First-principles data

Within HSE06, Ta on Al's site in wurtzite AlN [P63mc] (charge +1, 1 unpaired electron) (remark: from a small supercell, whose images affect the defect strongly) is found to have a Ta–N distance to the 2 nearest N neighbors of 1.96 Å, a 3rd shortest Ta–N interatomic distance of 2.02 Å and a Ta–N distance (4th nearest N atom) of 2.08 Å.